| formula | symmetry | case | functional | lowest Γ-point phonon frequency excluding acoustic modes (imaginary reported as negative) [cm⁻¹] |
|---|---|---|---|---|
| In2CdF4 | I4/mmm | +2.4% biaxial strain in the (001) plane | rVV10 | 51.17 |
| Sr₂IrH₅ | #107 | uniaxial strain ε = +1.2% along [001] | PET-OMAD-S (machine-learned potential) | 115.8 |
| SnCdZnO₃ | #164 | - | HISS | -144.5 |
| SiGe₃ | #160 | +1.5% biaxial strain parallel to (0001) | Tersoff (force field) | 77.85 |